- prereactive complex in the gas-phase abstraction reaction of O atoms with IrH(CO)₄ forming Ir(CO)₄ and OH, 2S+1 = 3: ωB97X-D3(BJ) Ir-H distance (bond that the reaction breaks) 1.62 Å, Ir-H Mayer bond order (bond that the reaction breaks) 0.77, O-H distance (bond that the reaction forms) 3.08 Å, O-H Mayer bond order (bond that the reaction forms) 0.00
- metathesis reaction IrCl₃ + AlH(CH₃)₂ → IrHCl₂ + Al(CH₃)₂Cl in the gas phase: ωB97X-D3(BJ) Ir-H distance (new bond in the first product) 1.54 Å, Ir-H Mayer bond order (new bond in the first product) 0.98, Hirshfeld charge on the Ir in the first product 0.21 e, Al-Cl distance (new bond in the second product) 2.11 Å, Al-Cl Mayer bond order (new bond in the second product) 1.14, Hirshfeld charge on the Al in the second product 0.58 e